Formula & Space group & Theory & Result \\
\hline
LuRuSi3 & P2/m & DFT-r2SCAN & formation energy -0.60 eV per atom \\
YWN3 & R-3 & DFT-r2SCAN & magnetic moment 0.00 μB per atom \\